Simulation summary

Formula  System  Method  Remark  ΔE_ads (negative means binding) [eV]
CF4 on α-quartz SiO2(0001) with 9.7 geminal silanols per nm²  undissociated, 0.70 molecules/nm²  HSE06-D3//r2SCAN+rVV10  the same calculation in r2SCAN+rVV10 missed its lab check  -0.14
N2H4 on OH/H-terminated Si(100)-(2×1), one of each per dimer, with the OH groups all on one side of the dimer row  undissociated, 0.85 molecules/nm²  HSE06-D3//r2SCAN+rVV10  not checked against measurements  -0.82
trisilylamine adsorbed on fluorinated monoclinic HfO2(-111), with 18.3 F per nm²  undissociated, 0.76 molecules/nm²  RPBE-D3//r2SCAN+rVV10  not checked against measurements; the surface is metastable, as it has a lower form; a bond of the surface opens  -0.54